Computed values

When a nanosheet of CaOBr (C2/m) (2 layers) is calculated with HSE06+D3, the theoretical smallest valence-to-conduction band gap at the same k-point is 5.129 eV and the harmonic mean of the directional hole effective masses is 0.814 m0.

We ran PET-MAD-S 1.6 (machine-learned potential) on Bi incorporated on the Ir sublattice in LaIrSiN (P4/nmm) (1 in 8) and found that its energy of substitution is 5.14 eV.

When Ga substituting for Si in CdSiPAs (I212121) (1 in 10) is calculated with HSE, the theoretical widest band gap in the vicinity of the Fermi level is 1.786 eV and the theoretical energy gap between occupied and unoccupied states is 0.000 eV.

We ran EAM (force field) on TiTaCo2Ni4 (Pmm2) and found that its average volume per atom is 12.2 Å³ per atom.

We ran DFT-LDA on substitutional manganese on the germanium site (MnGe) in beta-MoGe2 (I4/mmm) (25% Mn) and found that its near-Fermi-level density of states (DOS, window half-width ≈ 0.4 eV) is 0.663 states/eV per atom, its spin polarization P close to the Fermi level is 30.08 %, its M_tot per cell is 2.695 μ_B and its largest single-site spin moment (m_max) is 2.513 μ_B.

We ran optB88-vdW on substitutional calcium on the yttrium site (CaY) (16-fold site) in Y3Ru3Ga8 (C2/m) (1 in 6) and found that its near-Fermi-level density of states (DOS, window half-width ≈ 0.4 eV) is 0.517 states/eV per atom.

We ran r²SCAN on the (110) facet of Gd3CuO6 (P-1) (5.9 Å film) (remark: doubtful: the cells may differ in a second way, such as a distortion that only some of them made, so their differences needn't come from the stated change) and found that its surface energy γ is 0.95 J m⁻².

We ran mBEEF on the (101) surface of Ir3Si (I4/mcm) (8.7 Å film) (remark: doubtful: it includes the strain energy of another functional's geometry) and found that its surface energy γ is 2.58 J m⁻².